Calculated properties

According to PET-OMAD-S (machine-learned potential), gamma-CuTi-type ZrAg has a minimum optical phonon frequency ω_min at the Γ point (imaginary modes negative) of 127.6 cm^-1. At the PET-OMat-S (machine-learned potential) level, ordered Sc₀.₇₅Ga₀.₂₅N (space group P4/mmm, #123) (in the unit cell of Sc₃InN₄) shows a minimum optical phonon frequency ω_min at the Γ point (imaginary modes negative) of -120.7 cm^-1. According to PBE, KSbSe₂ (space group P2/c, #13) has a minimum optical phonon frequency ω_min at the Γ point (imaginary modes negative) of 25.71 cm^-1. At the revPBE level, AlInN2 (space group P-4m2) (on the lattice of ScInN2) shows a minimum optical phonon frequency ω_min at the Γ point (imaginary modes negative) of 181.8 cm^-1.